{"compound": "Pd3Ni3Cu2AuIn3", "space_group": "P-1", "method": "r2SCAN", "remark": "doubtful: the average over energy may be far from the value at the Fermi level itself, and can even change the other way", "DOS within ~0.4 eV of E_F [states/eV per atom]": 0.379}
{"compound": "Co3Pt3Ni2", "space_group": "Fmmm, no. 69", "method": "r2SCAN", "DOS within ~0.4 eV of E_F [states/eV per atom]": 0.740, "degree of spin polarisation around E_F [%]": -63.73, "highest Gamma-point phonon wavenumber of the calculated cell [cm-1]": 267.0, "maximum local spin moment [Bohr magnetons]": 2.189}
{"compound": "Al7N4Sb3", "space_group": "R3m, no. 160", "method": "r2SCAN+rVV10", "remark": "doubtful", "DOS within ~0.4 eV of E_F [states/eV per atom]": 0.182}
{"compound": "Co2Ni3Cu", "space_group": "P4/mmm, no. 123", "method": "r2SCAN", "DOS within ~0.4 eV of E_F [states/eV per atom]": 0.819, "degree of spin polarisation around E_F [%]": -66.68, "maximum local spin moment [Bohr magnetons]": 1.988}
{"compound": "La2NiPtSi2", "space_group": "Pc, no. 7", "method": "HSE06", "DOS within ~0.4 eV of E_F [states/eV per atom]": 0.525, "highest Gamma-point phonon wavenumber of the calculated cell [cm-1]": 319.1, "formation energy referenced to the I41md phases of LaNiSi and LaPtSi [meV/atom]": 1.613}
{"compound": "ZnWSe4", "space_group": "C2/c, no. 15", "method": "r2SCAN+rVV10", "DOS within ~0.4 eV of E_F [states/eV per atom]": 0.231}
{"compound": "W10AgAu", "space_group": "C2/m", "method": "PBEsol", "DOS within ~0.4 eV of E_F [states/eV per atom]": 0.669, "polycrystalline shear modulus in the Voigt-Reuss-Hill approximation [GPa]": 70.23, "VRH-averaged elastic modulus E [GPa]": 194.7, "Poisson's ratio (Voigt–Reuss–Hill average)": 0.386, "longitudinal wave velocity of the polycrystalline aggregate [km/s]": 4.507, "isotropic aggregate V_S [km/s]": 1.940}
{"compound": "TiW2MoS2Se6", "space_group": "Pmm2, no. 25", "method": "revTPSS", "DOS within ~0.4 eV of E_F [states/eV per atom]": 0.367}
{"compound": "Sr2IrZn", "space_group": "Cm", "method": "HSE06", "DOS within ~0.4 eV of E_F [states/eV per atom]": 0.504}
{"compound": "Ta2Nb3HfC6", "space_group": "P3m1, no. 156", "method": "SCAN", "DOS within ~0.4 eV of E_F [states/eV per atom]": 0.309}
{"compound": "SrSi2", "space_group": "P6_3/mmc, no. 194", "method": "HSE06", "DOS within ~0.4 eV of E_F [states/eV per atom]": 0.244}
{"compound": "Ta2Mo4C3N3", "space_group": "P3m1, no. 156", "method": "PBEsol", "DOS within ~0.4 eV of E_F [states/eV per atom]": 0.381, "polycrystalline shear modulus in the Voigt-Reuss-Hill approximation [GPa]": 182.8, "VRH-averaged elastic modulus E [GPa]": 469.1, "c11 [GPa]": 627.7, "c12 [GPa]": 243.8, "c13 [GPa]": 209.6}